DFT results

| crystal | space group | functional | remark | result |
|---|---|---|---|---|
| orthorhombic AgTa3 | Cmmm, orthorhombic | PBEsol | - | mean density of states in a window of roughly ±0.2 eV centred on EF 0.787 states/eV per atom; ⟨vF⟩ 4.043 10⁵ m/s; free-carrier plasma energy averaged over all directions 5.361 eV; mean ρ0 × λ over crystal directions 9.312 10⁻¹⁶ Ω m² |
| trigonal PtSnTiSe6 | P312, trigonal | SCAN+rVV10 | - | reciprocal of the direction-averaged inverse hole effective mass 0.554 mₑ |
| orthorhombic IrTiSi2 | Pmc2_1, orthorhombic | PET-OMat-S (machine-learned potential) | - | volume 14.4 Å³/atom |
| TaW3Mo4 | Pmmm | LDA | doubtful | mean density of states in a window of roughly ±0.2 eV centred on EF 0.510 states/eV per atom |